Calculated properties

At the DFT-r2SCAN level, NbMnCo3Si (space group R3m) shows a largest local moment of 3.58 μB, a Js of 1.06 T, a magnitude of the spin polarization at the Fermi level of 37 % and an energy of the lowest non-ferromagnetic order relative to the ferromagnetic state of 37 meV per magnetic atom.